Computed values

GaAl3P4 [P-43m], Cl on P's site, an ordered alloy by r²SCAN => net atomic charge of Cl from Bader analysis, defect charge state +2 -0.90 e, net atomic charge of Cl from Bader analysis, defect charge state +1 -0.93 e, net atomic charge of Cl from Bader analysis, defect charge state 0 -0.95 e